formula & system & functional & remark & nearest-neighbour distance from the molecule's N to surface H [angstrom] & adsorbate net charge from Bader analysis [e] \\
\hline
amorphous SiO2 with 4.1 OH per nm² & bis(tert-butylimido)bis(dimethylamido)molybdenum adsorbed, 1.45 nm² cell & r2SCAN+rVV10 & one patch of a glass that a learned potential made; the slab has a lower form & 1.77 & 0.15 \\
(001)-oriented monoclinic HfO2 with an aminated surface of 3.8 NH2 bridges and 3.8 OH bridges per nm² & (dimethylamino)trimethylsilane adsorbed, in-plane cell area 1.06 nm² & r2SCAN+rVV10 & the slab has a lower form & 2.10 & 0.02 \\